{"compound": "HCOOH adsorbed on Ir(211) precovered with hexafluoroacetylacetonate at 1.6 per nm²", "system": "1.82 nm² cell, hfac: hexafluoroacetylacetonate", "method": "r2SCAN+rVV10//rev-vdW-DF2", "remark": "the same calculation in rev-vdW-DF2 missed its lab check on clean surfaces; the clean surface's cell may differ in width", "coverage-induced change in adsorption energy from the clean surface (positive if weaker) [eV]": -0.36}
{"compound": "isolated Ta adatom on single-layer MoTe₂", "method": "rev-vdW-DF2", "remark": "the same calculation in r2SCAN+rVV10 missed its lab check on metal adatoms; a closer site of lower spin may have been missed; the adatom is metastable, as it's lower once it enters or rearranges the surface", "adsorption energy referenced to the isolated gas-phase atom (negative if bound) [eV]": -2.226}
{"compound": "reaction ZrBr4(g) + 3 Al(CH3)3(g) → ZrAl3(s) + 5/2 C2H6(g) + 4 CH3Br(g)", "method": "rev-vdW-DF2", "remark": "this method missed its lab check, putting depositions too far uphill", "E_elec(products) − E_elec(reactants) [eV]": 2.35, "ΔG_rxn (200 °C, each gas at 1 bar) [eV]": 2.11, "ΔG_rxn (300 °C, each gas at 1 bar) [eV]": 2.01, "ΔG_rxn (400 °C, each gas at 1 bar) [eV]": 1.93}
{"compound": "an NbOI2-type monolayer of TaOFCl (Cl and F on alternate bridges, with the metals paired across Cl)", "system": "relaxed from a polar start", "method": "DFT-LDA", "remark": "not checked against measurements; it has no polar well", "theoretical band gap [eV]": 0.65}
{"compound": "amorphous In-Ga oxide (In:Ga = 1:5)", "system": "O atom (neighbours Ga at 1.82 Å (which has 5 O), Ga at 1.85 Å (5 O)), defect-free, quenched sample 5, 1 eV broadening, energy scale calibrated to ZnO's measured peak", "method": "r2SCAN with a full core hole", "remark": "not checked against measurements; a learned potential made the glass", "O K-edge XAS peak cross-section (1st of 3 peaks) [Mb]": 1.28, "maximum cross-section σ_max of O K-edge absorption peak 2 of 3 [Mb]": 0.68, "O K-edge XAS peak height (absolute cross section, 3rd of 3 peaks) [Mb]": 0.49}
{"compound": "luzonite-type AlGa₃As₄", "system": "Si_Ga, ordered alloy", "method": "DD-RSH-CAM", "remark": "this method missed its lab check", "highest stable charge state [e]": 1, "minimum stable charge q_min [e]": 0.00}
{"compound": "the reaction C2H2* → 2 CH* on Al-terminated Ni2Al3(10-11)", "method": "optB88-vdW//rev-vdW-DF2", "remark": "the same calculation in rev-vdW-DF2 missed its lab check", "activation energy from the adsorbed reactant [eV]": 1.94, "transition-state energy referenced to the vapor-phase reactant [eV]": -1.00}
{"compound": "H_i in the interfacial region of SiO₂ on Si(111)", "system": "0.8 Å inside the Si at interface 1, bonds to 2 Si in the +1 charge state and to 1 Si in the -1 charge state, Fermi level at Si VBM, against molecular H₂", "method": "r²SCAN", "remark": "one site in one model; not checked against measurements", "E_form(q = +1) [eV]": 0.78, "E_form(q = 0) [eV]": 1.54}
{"compound": "non-defective Si-O bond near the SiO₂-on-Si₀.₅Ge₀.₅(001) interface (Si₀.₅Ge₀.₅ strained to Si)", "system": "0.6 Å into the Si0.5Ge0.5 from interface 1, total charge 0, reaction: Si-O + HF → Si-F + H-O", "method": "RPBE + transition-state theory with a kT/h prefactor", "remark": "one path at one site in one model; not checked against measurements", "order of magnitude, log10(k/s⁻¹), of the forward rate with zero-point vibrational energy correction at 125 °C": 1.7, "order of magnitude, log10(k/s⁻¹), of the forward rate with zero-point vibrational energy correction at 400 °C": 6.5, "log10(k_rev/s⁻¹) with zero-point energy correction at 125 °C": 9.6, "log10(k_rev/s⁻¹) with zero-point energy correction at 400 °C": 11.2}
{"compound": "pristine (101) facet of anatase TiO₂", "system": "reaction Ti* + 2 Ga(CH3)3(g) → [2 Ga in Ti's place, with 2 CH3 adsorbed]* + Ti(CH3)4(g) at a top Ti atom (originally bonded to 5 O), 1.55 nm^2 surface supercell", "method": "rev-vdW-DF2//r2SCAN+rVV10", "remark": "not checked against measurements; a state may be metastable", "reaction energy ΔE of the surface conversion [eV]": 2.53}
{"compound": "SnCl₂ + GeH₄ → SnHCl + GeH₃Cl (gas-phase ligand exchange)", "method": "ωB97X-D3(BJ)", "d(Sn–H) of the new bond in the first product [Å]": 1.77, "first-product Mayer bond order for the newly created Sn–H bond": 0.96, "q_Hirshfeld(Sn) in product 1 [e]": 0.39, "Ge-Cl distance (new bond, second product) [Å]": 2.15, "Mayer bond index for the Ge-Cl bond formed in the second product": 1.01, "q_Hirshfeld(Ge) in product 2 [e]": 0.33}
{"compound": "the reaction SiI* + H* → HI* + Si* on Si-terminated HfSi(210) (axes b < c < a)", "method": "r2SCAN+rVV10//rev-vdW-DF2", "remark": "not checked against measurements", "energy change of the surface reaction, each species adsorbed on its own [eV]": 0.93}